Computed values

## Mo₂WB₂ (Pmmn), (001) surface plane
RPBE results
adsorption energy of intact N₂ (RPBE): -0.75 eV

## CdRb₂O₂ (I4/mmm)
r²SCAN results
bulk modulus B: 29 GPa

## MoRbS₂ (P2₁/m)
r²SCAN results
net magnetization: 0.00 Bohr magnetons per atom

## Li3Mn2N2 (Pmma)
r²SCAN results
net magnetization: 0.00 Bohr magnetons per atom

## GaSe₂ (P1̄)
r²SCAN+rVV10 results
net magnetization: 0.00 Bohr magnetons per atom

## AgTmS₂ (I4₁md)
derived from a search for surface states (r²SCAN) results
remark: a learned potential puts a cut that couldn't be used 0.08 J/m² lower; 4f levels left out
semi-local surface gap normalised to the bulk value, Eg,surf/Eg,bulk: 94 %

## PtNi₂B₃ (Cmcm)
r²SCAN results
shear modulus of elasticity: 62 GPa
Young's modulus E: 174 GPa

## VO (Pmmn)
r²SCAN results
site magnetic moment (max.): 2.05 Bohr magnetons
saturation magnetic polarisation Js: 0.00 T
E(lowest non-FM order) − E(FM): -451 meV per magnetic atom

## PbZr₄O₂ (P6₃/mmc)
r²SCAN results
E_f: -1.60 eV per atom

## Ba2NiPtO6 (R-3m)
r²SCAN+U results
mass per unit volume: 7.60 g cm⁻³
ΔE vs. competing phases: 56 meV atom⁻¹
electronic DOS g(EF): 0.49 per eV per atom

## MgCdAs4 (F222)
r²SCAN results
E_f: -0.28 eV per atom

## Cu2WO4 (Pbcn), (010) surface, on: cation
r²SCAN results
adsorption energy for CO bound to a cationic metal or metalloid centre: -0.57 eV
adsorption energy for H₂O bound to a cationic metal or metalloid centre: -0.59 eV
adsorption energy difference (CO minus H₂O) at a metal or metalloid cation site: 0.02 eV